## CsKAu₂Cl₈ (space group P-1, #2), periodic 2/2 multilayer
PET-OMAD-S+D3(BJ) (machine-learned potential) results
energy of formation: -1.04 eV/atom

## Ni2Au (space group P-3m1)
OFR2 results
remark: doubtful: it includes the strain energy of another functional's geometry
energy of formation: 0.19 eV/atom

## HfZr6In (space group P-6m2)
PBEsol results
energy of formation: -0.11 eV/atom

## Cu₂SnSTe₂ (space group Imm2, #44)
PET-OMat-S (machine-learned potential) results
energy of formation: -0.19 eV/atom

## niobium monoselenide (space group P-6m2, #187)
RPA@r2SCAN results
energy of formation: -0.72 eV/atom

## Hf₃Zr₃Ge₂N (space group P31m, #157), periodic 1/1 multilayer
PBEsol results
energy of formation: -0.52 eV/atom

## Al2SeSCl2 (space group Pm)
TPSS results
remark: doubtful: it includes the strain energy of another functional's geometry
energy of formation: -1.25 eV/atom

## Ta₂Rh₂CuAu (space group P4mm, #99), periodic 1/1 multilayer
PBEsol results
energy of formation: -0.32 eV/atom

## SrAsH (space group R3m, #160)
MACE-MPA-0 (machine-learned potential) results
energy of formation: -0.73 eV/atom

## Mn₂Fe₄SnSi (space group P4/nmm, #129), periodic 2/2 multilayer
r2SCAN results
remark: doubtful: it includes the strain energy of another functional's geometry
energy of formation: 0.11 eV/atom

## NaNbO3 (space group Pm-3m)
BEEF-vdW results
remark: doubtful: it includes the strain energy of another functional's geometry
energy of formation: -2.53 eV/atom
experiment: NaNbO3 (orthorhombic, Pbcm): formation enthalpy -1287 kJ/mol (298 K)

## ZnHgAs2P2 (space group C2), 1 + 1 superlattice
r2SCAN results
energy of formation: -0.05 eV/atom